DFT results

We ran transition-state theory with Eckart tunneling on r2SCAN-D4//ωB97X-D3(BJ) on the gas-phase reaction Si(OCH3)3(CH2CH2CH3) + B(OH)(OSiH3)2 → Si(OCH3)2(CH2CH2CH3)(OB(OSiH3)2) + CH3OH (second reactant: a molecular model of boron's hydroxyl; surface modeled: silica) (remark: not checked against measurements) and found that its log10(k∞/cm³ molecule⁻¹ s⁻¹) at 100 °C is -27.8, its log10(k∞/cm³ molecule⁻¹ s⁻¹) at 200 °C is -25.5, its log10(k∞/cm³ molecule⁻¹ s⁻¹) at 300 °C is -24.0 and its log10(k∞/cm³ molecule⁻¹ s⁻¹) at 400 °C is -22.9.